ZrRuN2(11-20) slab [R-3m], film thickness 6.6 Å; DFT (PBE); work function Φ: 3.99 eV
ordered Sn0.25Ge0.625Si0.125 [P3m1], Ge_{Si}⁰, supercell size: 32 atoms, reference: pure elements; DFT (PBEsol); defect formation energy: -0.13 eV
Cd5ZnSe3Te3 [Cm]; SevenNet-l3i5 (machine-learned potential); shear modulus (VRH average): 12.92 GPa; Hill-averaged Young's modulus: 34.92 GPa; ν (Hill average): 0.351; longitudinal wave speed c_L in a polycrystal: 3.227 km s⁻¹; S-wave velocity of the polycrystalline material: 1.547 km s⁻¹; elastic Debye temperature θ_D: 163.2 K
SiO2 (silica) [P6322], Sn_{Si}, 1 in every 12 substituted; DFT (PBEsol); substitutional energy: 4.83 eV